crystal  space group  theory  refractive index at long wavelengths  electronic permittivity  refractive index at 589 nm  birefringence at long wavelengths  birefringence at 589 nm  Abbe number
ordered MgSe0.75S0.25  R3m  r2SCAN+rVV10 shifted to the HSE06 gap  2.06  4.26  2.14  0.002  0.002  20